{"formula": "aqueous cleavage of the Si-O bond of Si(OH)3-OAl(OH)3⁻ (a cluster model of a silicate of Al) by OH⁻", "case": "3 extra explicit H2O, [etchant] = 1 M, associative pathway", "xc": "r2SCAN-D4/SMD//B3LYP-D4", "remark": "this method missed its lab check; the change with temperature is unreliable; continuum solvation is poor at so high a charge; the metal has fewer neighbors than in many solids, so may react far more easily than its film; the metal may hold too few waters; forms with a further bridge, which can be much lower, were left out", "log10 of the Eyring rate per bond in s⁻¹ (80 °C, 1 mol/L of etchant)": 1.0}
{"formula": "aqueous cleavage of the B-O bond of B(OH)2-OSi(OH)3 (a cluster model of borosilicate glass) by water (helped by H2PO4⁻)", "case": "3 extra explicit H2O, [etchant] = 1 M, associative pathway", "xc": "PBE0-D3(BJ)/SMD//B3LYP-D4", "remark": "this method missed its lab check; the change with temperature is unreliable", "log10 of the Eyring rate per bond in s⁻¹ (80 °C, 1 mol/L of etchant)": 7.6, "log10 of the Eyring rate per bond in s⁻¹ (160 °C, 1 mol/L of etchant)": 6.5}
{"formula": "aqueous-phase HOCl oxidation of the Si(SiH₃)F₂-SiH₃ cluster model of Si at its Si-Si bond", "case": "microsolvated by 3 additional H2O, c(etchant) = 1 mol/L, oxidation in multiple steps", "xc": "PBE0-D3(BJ)/SMD//B3LYP-D4", "remark": "this method missed its lab check; the change with temperature is unreliable", "log10 of the Eyring rate per bond in s⁻¹ (80 °C, 1 mol/L of etchant)": 4.1}
{"formula": "Si(CH₃)₃–CH₃ + HF (aqueous Si–C cleavage, low-k organosilicate cluster model)", "case": "extra explicit H2O: 3, etchant: 1 mol/L, pathway: direct, no adduct", "xc": "DLPNO-CCSD(T)/CBS//B3LYP-D4 plus ωB97M-V/SMD solvation", "remark": "this method missed its lab check; the change with temperature is unreliable", "log10 of the Eyring rate per bond in s⁻¹ (80 °C, 1 mol/L of etchant)": -14.0}
{"formula": "aqueous cleavage of the Si-Si bond of SiH(OH)-SiH2 in the ring SiH(OH)(SiH2)4 (a cluster model of amorphous silicon) by F⁻", "case": "3 extra explicit H2O, [etchant] = 1 M, associative pathway", "xc": "LC-ωPBE-D3(BJ)/SMD//B3LYP-D4", "remark": "this method missed its lab check; the change with temperature is unreliable", "log10 of the Eyring rate per bond in s⁻¹ (80 °C, 1 mol/L of etchant)": 2.0}
{"formula": "F⁻-induced Si–Ge bond scission in the SiGe model cluster SiH₂(GeH₃)-GeH₃ in water", "case": "3 extra explicit H2O, [etchant] = 1 M, associative pathway", "xc": "PBE0-D3(BJ)/SMD//B3LYP-D4", "remark": "this method missed its lab check; the change with temperature is unreliable; ωB97M-V's barriers for Ge and SiGe are far above those from measured etch rates", "log10 of the Eyring rate per bond in s⁻¹ (80 °C, 1 mol/L of etchant)": -1.5}
{"formula": "aqueous cleavage of the Si-O bond of Si(CH=CH2)(OH)2-OSiH3 (a cluster model of a low-k film or a silane's monolayer) by OH⁻", "case": "3 extra explicit H2O, [etchant] = 1 M, associative pathway", "xc": "LC-ωPBE-D3(BJ)/SMD//B3LYP-D4", "remark": "this method missed its lab check; the change with temperature is unreliable", "log10 of the Eyring rate per bond in s⁻¹ (80 °C, 1 mol/L of etchant)": 3.4}
{"formula": "neutral aqueous hydrolysis of SiH(GeH₃)(SiH₃)–GeH₃ (a cluster mimicking SiGe) at the Si–Ge bond", "case": "associative pathway in pure water, 3 extra explicit H2O", "xc": "r2SCAN-D4/SMD//B3LYP-D4", "remark": "this method missed its lab check; the change with temperature is unreliable; rough, as its top isn't a saddle; ωB97M-V's barriers for Ge and SiGe are far above those from measured etch rates", "log10 of the Eyring rate per bond in s⁻¹ (80 °C, in pure water)": -5.9, "log10 of the Eyring rate per bond in s⁻¹ (160 °C, in pure water)": -3.8}
{"formula": "aqueous cleavage of the Si-Cl bond of Si(OSiH3)2(OH)-Cl (a cluster model of SiO2 with leftover Cl) by water (helped by HF)", "case": "3 extra explicit H2O, [etchant] = 1 M, associative pathway", "xc": "LC-ωPBE-D3(BJ)/SMD//B3LYP-D4", "remark": "this method missed its lab check; the change with temperature is unreliable", "log10 of the Eyring rate per bond in s⁻¹ (80 °C, 1 mol/L of etchant)": 3.5}
{"formula": "aqueous cleavage of the Si-H bond of SiH(SiH3)2-H (a cluster model of silicon) by OH⁻ with N(CH3)4⁺", "case": "3 additional explicit water molecules, 1 M preassociated etchant, associative pathway", "xc": "LC-ωPBE-D3(BJ)/SMD//B3LYP-D4", "remark": "this method missed its lab check; the change with temperature is unreliable; rough, as its top isn't a saddle", "log10 of the Eyring rate per bond in s⁻¹ (80 °C, 1 mol/L of preassociated etchant)": 1.0}
{"formula": "aqueous SiH(SiH₃)₂-H + HF₂⁻ reaction (Si-H cleavage, Si cluster model)", "case": "2 extra explicit H2O, [etchant] = 1 M, associative pathway", "xc": "r2SCAN-D4/SMD//B3LYP-D4", "remark": "this method missed its lab check; the change with temperature is unreliable", "log10 of the Eyring rate per bond in s⁻¹ (80 °C, 1 mol/L of etchant)": 0.8}
{"formula": "Si–O bond cleavage in the low-k organosilicate cluster model Si(OSiH₃)₂(CH₃)–OSiH₃ by HF with HCl in aqueous solution", "case": "3 additional explicit water molecules, 1 M preassociated etchant, associative pathway", "xc": "r2SCAN-D4/SMD//B3LYP-D4", "remark": "this method missed its lab check; the change with temperature is unreliable", "log10 of the Eyring rate per bond in s⁻¹ (80 °C, 1 mol/L of preassociated etchant)": 0.0}
{"formula": "aqueous Sn(OH)₃-OSn(OH)₃ + OH⁻ reaction (Sn–O cleavage, SnO₂ cluster model)", "case": "2 additional explicit water molecules, 1 M etchant, hydrolysis", "xc": "LC-ωPBE-D3(BJ)/SMD//B3LYP-D4", "remark": "this method missed its lab check; the change with temperature is unreliable; the metal has fewer neighbors than in many solids, so may react far more easily than its film; the metal may hold too few waters; ωB97M-V's barriers on metals are below measured ones; forms with a further bridge, which can be much lower, were left out", "log10 of the Eyring rate per bond in s⁻¹ (80 °C, 1 mol/L of etchant)": 5.6}
{"formula": "Si-Si bond hydrolysis (Si cluster model: Si(OH)₃-SiH₃, assisting ion: F⁻, solvent: water)", "case": "3 extra explicit H2O, [etchant] = 1 M, associative pathway", "xc": "LC-ωPBE-D3(BJ)/SMD//B3LYP-D4", "remark": "this method missed its lab check; the change with temperature is unreliable", "log10 of the Eyring rate per bond in s⁻¹ (80 °C, 1 mol/L of etchant)": -2.0}
{"formula": "H₃O⁺-mediated Zr–O bond hydrolysis in Zr(OH)₂F–OZr(OH)₃ (ZrO₂ cluster model) in aqueous solution", "case": "3 additional explicit water molecules, 1 M etchant, hydrolysis", "xc": "r2SCAN-D4/SMD//B3LYP-D4", "remark": "this method missed its lab check; the change with temperature is unreliable; the metal has fewer neighbors than in many solids, so may react far more easily than its film; the metal may hold too few waters; ωB97M-V's barriers on metals are below measured ones; forms with a further bridge, which can be much lower, were left out", "log10 of the Eyring rate per bond in s⁻¹ (80 °C, 1 mol/L of etchant)": 4.6, "log10 of the Eyring rate per bond in s⁻¹ (160 °C, 1 mol/L of etchant)": 5.9}
{"formula": "aqueous cleavage of the Ge-Ge bond of Ge(GeH3)(OH)2-GeH3 (a cluster model of germanium) by HF with HCl", "case": "3 additional explicit water molecules, 1 M preassociated etchant, associative pathway", "xc": "PBE0-D3(BJ)/SMD//B3LYP-D4", "remark": "this method missed its lab check; the change with temperature is unreliable; ωB97M-V's barriers for Ge and SiGe are far above those from measured etch rates", "log10 of the Eyring rate per bond in s⁻¹ (80 °C, 1 mol/L of preassociated etchant)": -9.2}